Simulation summary

crystal, symmetry, system, method, remark, result
NaPSe3, "P-1, No. 2", -, SG4, -, calculated E_g^dir 1.460 eV
CsAgBr2, P4/nmm, "(100) surface, 10.4 Å film", PBEsol+D3(BJ), -, calculated E_g^dir 2.306 eV
(100)-oriented yttrium indium oxide surface, "Pnma, No. 62", 8.7 Å thick, PBEsol, -, calculated E_g^dir 1.804 eV
(11-20)-oriented Li4ZnN2 surface, "R-3m, No. 166", 7.2 Å thick, HSE06, -, calculated E_g^dir 2.293 eV
Ba2Pd6AlSb, R-3m, -, HISS, doubtful, calculated E_g^dir 0.570 eV
Hf2CN4, P-3m1, "(10-11) surface, 14.2 Å film", HISS+SOC, -, calculated E_g^dir 4.418 eV
(11-20)-oriented Rb2LiAlF6 surface, "P-3m1, No. 164", 8.8 Å thick, r2SCAN+SOC, -, calculated E_g^dir 6.458 eV
(110)-oriented SrSnS2 surface, "P21/m, No. 11", 8.8 Å thick, optB86b-vdW, -, calculated E_g^dir 0.927 eV
Y2CI2, "P-3m1, No. 164", "nanosheet, 3 layers thick", rVV10, -, calculated E_g^dir 0.839 eV
(11-20)-oriented CaMg5As4 surface, "P-3m1, No. 164", 6.4 Å thick, HSE06, -, calculated E_g^dir 1.258 eV
(110)-oriented RbLiO surface, "Pnma, No. 62", 9.2 Å thick, HSE06, -, calculated E_g^dir 1.996 eV
Cd2HgSSe2, P3m1, -, HISS, -, calculated E_g^dir 1.210 eV; directionally averaged hole effective mass (harmonic mean) 0.242 m₀
(010)-oriented Ga2AlNAs2 surface, "Cm, No. 8", 3.7 Å thick, vdW-DF, -, calculated E_g^dir 2.505 eV
(110)-oriented AuO surface, "P21/c, No. 14", 7.8 Å thick, HSE06, -, calculated E_g^dir 0.885 eV
Ba4SbBiO, "I4mm, No. 107", -, r2SCAN, -, calculated E_g^dir 0.955 eV
(010)-oriented Hg2Zn3S2Te3 surface, "Imm2, No. 44", 4.2 Å thick, HSE06, -, calculated E_g^dir 1.842 eV
CuAsSe2, Pnma, "sheet, 1 layer", HSE12s+SOC, -, calculated E_g^dir 0.471 eV
CdHg2Zn2Se5, Imm2, "(100) surface, 8.3 Å film", HSE06, -, calculated E_g^dir 1.660 eV
(110)-oriented CsBr2 surface, "I4/mmm, No. 139", 3.4 Å thick, PBEsol, -, calculated E_g^dir 2.361 eV
(11-20)-oriented Hg3ZnTe4 surface, "R3m, No. 160", 11.3 Å thick, HISS, -, calculated E_g^dir 1.511 eV
(100)-oriented magnesium sesquicarbide surface, "Pnnm, No. 58", 15.8 Å thick, HSE12s, -, calculated E_g^dir 2.189 eV
hafnium oxide, -, "thin film exposing the (110) face, ca. 11 Å thick", HSE06, -, calculated E_g^dir 5.326 eV
(101)-oriented Cs2TeI4 surface, "I4/mmm, No. 139", 12.9 Å thick, HISS, -, calculated E_g^dir 2.955 eV
(110)-oriented TaCoCuAl surface, "F-43m, No. 216", 4.2 Å thick, HISS+SOC, -, calculated E_g^dir 0.467 eV
(100)-oriented TlInF3 surface, "I4/mmm, No. 139", 6.5 Å thick, HSE06, -, calculated E_g^dir 3.185 eV
KLi2AcBi2, "P-3m1, No. 164", -, HSEsol, -, calculated E_g^dir 1.282 eV
HfPt2S2Se4, "C2/m, No. 12", "nanosheet, 1L", HISS+SOC, -, calculated E_g^dir 2.353 eV; directionally averaged hole effective mass (harmonic mean) 0.490 m₀
stannite CuZn2InS4, "I-42m, No. 121", -, HSE06, -, calculated E_g^dir 2.050 eV
InGa3Se3S, "Pm, No. 6", "nanosheet, 2 layers thick", HSE06+D3, -, calculated E_g^dir 2.461 eV
ThSe2Cl2, "C2/m, No. 12", "nanosheet, 3 layers thick", HSE12, -, calculated E_g^dir 2.587 eV; directionally averaged hole effective mass (harmonic mean) 2.879 m₀
Bi2O2BrI, "P4mm, No. 99", "nanosheet, 2 layers thick", rVV10, -, calculated E_g^dir 1.768 eV
(100)-oriented RbCu2I3 surface, "Pnma, No. 62", 13.9 Å thick, HSE06, -, calculated E_g^dir 3.515 eV